Simulation summary

KNa2AlF6 (space group R3, rhombohedral) was studied in TASK, where its calculated excess of the least direct gap over the band gap in TASK equals 0.02 eV.